Q: What does r2SCAN+rVV10 give for one N2 molecule in amorphous Zr2Al2O7 (at one cell's lowest site, centred 2.51 Å from the nearest atom of the undisturbed glass, closest contact N to Al 2.16 Å, at rest) (remark: a learned potential made the glass; for the intact gas, which may also react with the glass)?
A: The Bader charge of the molecule is -0.17 e, the bond length in the molecule is 1.109 Å, the largest displacement of an atom of the glass is 0.14 Å and the strain energy of the glass is 0.24 eV.